Computed values

Crystal	Symmetry	System	Functional	Mean density of states in a window of roughly ±0.2 eV centred on EF [states/eV per atom]
Li3Ga2 intermetallic	#166	(0001) face, film thickness 18.4 Å	revPBE	0.354